DFT results

We ran DFT-PBEsol on LaAu2Pb2 intermetallic in I4/mmm and found that its lowest ω_opt(Γ) (< 0 if imaginary) is -46.28 cm^-1.
When In2 N1 Te1 in P4/mmm is calculated with TPSS, the density of states within about 0.4 eV of the Fermi energy is 0.286 states/eV per atom.
When At2 Zn1 in P-3m1 is calculated with r²SCAN+rVV10, the cell volume per atom is 34.7 Å³/atom.
When Mg1 S1 Te3 Zn3 in Amm2 is calculated with DFT-PBEsol, the lowest ω_opt(Γ) (< 0 if imaginary) is 32.67 cm^-1.
When the niobium vanadium carbide Nb2VC3 in P-3m1 is calculated with DFT-r2SCAN, the calculated band-gap energy is 0.00 eV.
We ran HSE03 on In4Au4BiSb3 in P-43m and found that its cell volume per atom is 25.6 Å³/atom.
We ran DFT-HSE06 on Cu3Ge in I4/mmm (remark: doubtful: it includes the strain energy of another functional's geometry) and found that its ΔE relative to Pm-3m is 2.63 meV atom⁻¹.
We ran MACE-MPA-0 (machine-learned potential) on MgAlAsO in Pca21 and found that its Debye temperature from elastic wave velocities is 333.6 K.
When WRu3AlGa intermetallic in I4/mmm is calculated with HSE12s, the density of states within about 0.4 eV of the Fermi energy is 0.346 states/eV per atom and the largest normal-mode wavenumber at the simulation cell's Brillouin-zone center is 344.0 cm^-1.
When CsNaMg2Sb2 in P-3m1 is calculated with DFT-HSE06, the C13 is 9.42 GPa, the C33 is 35.87 GPa, the C44 is 12.77 GPa, the polycrystalline Poisson's ratio ν (Hill average) is 0.232, the longitudinal wave velocity of the polycrystalline aggregate is 3.439 km/s and the isotropic aggregate VS is 2.030 km/s.
When the scandium bismuth sulfide ScBi3S6 in R-3 is calculated with SevenNet-l3i5 (machine-learned potential), the bulk modulus B0 is 47 GPa.
We ran PET-OMAD-S (machine-learned potential) on Rb2AuAgSe2 in C2/m and found that its formation energy per atom is -0.65 eV atom⁻¹.
When TiRhAu intermetallic in C2/c is calculated with HISS, the bulk modulus B0 is 207 GPa.
When La2Rh intermetallic in R-3m is calculated with DFT-r2SCAN, the a-axis lattice constant is 4.252 angstrom, the c is 18.46 angstrom, the density ρ is 6.562 g/cm3 and the mean distance to the closest neighbouring atom is 2.874 angstrom.
When the magnesium zinc telluride Mg3Zn2Te5 in I-4m2 (uniaxial strain ∥ [001]: +1.5%) is calculated with DFT-HSE06, the calculated band-gap energy is 2.61 eV.
When AuPt2Sn intermetallic in P4/mmm is calculated with DFT-HSE06, the bulk modulus B0 is 189 GPa.
We ran MACE-MPA-0 (machine-learned potential) on Nb2AlMo intermetallic in P4/mmm and found that its lowest ω_opt(Γ) (< 0 if imaginary) is 121.9 cm^-1.
We ran DFT-HSE06 on C1 Ga4 O4 in I-4 and found that its calculated band-gap energy is 3.53 eV.
When the titanium niobium silicide TiNb2Si2 in P4/mbm is calculated with DFT-HSE06, the cell volume per atom is 15.3 Å³/atom.
When the tantalum sulfide Ta3S2 in I4/mmm (using the V3S2 cell parameters) is calculated with rVV10, the density of states within about 0.2 eV of the Fermi energy is 0.553 states/eV per atom.
We ran PET-OMat-S (machine-learned potential) on As4 Be2 Ge1 Sn1 in I-4 (+1% equibiaxial strain in (001)) (remark: without LO-TO splitting) and found that its top zone-centre optical mode is 526 cm^-1.
We ran DFT-HSE06 on the indium gallium aluminum nitride In2GaAl2N5 in R3m (uniaxial strain ∥ [1-100]: +1%) and found that its calculated band-gap energy is 1.90 eV.
We ran DFT-r2SCAN on P2 Se1 V1 Y4 in P2/m and found that its lowest ω_opt(Γ) (< 0 if imaginary) is 52.93 cm^-1.
When ZrCu2Ni2Ga intermetallic in Imm2 (-1% equibiaxial strain in (001)) is calculated with PET-OMat-S (machine-learned potential), the lowest ω_opt(Γ) (< 0 if imaginary) is 50.98 cm^-1.